Simulation summary

According to r2SCAN, monoclinic (P21/c) HfO2 with La on 12.5% of the cation sites, Ti on 6.25% of the cation sites and compensating vacancies on 3.12% of the O sites (stress-free, one quasi-random Hf26La4Ti2O62 cell) (remark: not checked against measurements) has a direction-averaged optical permittivity of 4.61.
At the PBEsol level, monoclinic P21/c ZrO₂ co-doped with Ge (3.12%) and Ti (3.12%) on the cation sublattice (stress-free, Zr₃₀GeTiO₆₄ SQS supercell, one configuration) (remark: not checked against measurements) shows a direction-averaged optical permittivity of 5.35.
According to PBEsol, t-phase HfO₂ (space group P42/nmc) with 6.25 cation% Y and 6.25 cation% Ta (Hf₂₈Y₂Ta₂O₆₄ SQS supercell, one configuration, matched to the polar phase's (001) plane at 0% biaxial strain, own lowest-energy orientation) (remark: not checked against measurements; the tetragonal cell is distorted, and is tetragonal only on average) has a direction-averaged optical permittivity of 5.13.
At the LDA level, Hf₀.₅Zr₀.₅O₂ (polar orthorhombic Pca2₁) doped with Ga on 18.8% of the cation sublattice and charge-balanced by vacancies on 4.69% of O sites (stress-free, Hf₁₃Zr₁₃Ga₆O₆₁ SQS supercell, one configuration) (remark: not checked against measurements) shows a direction-averaged optical permittivity of 5.11.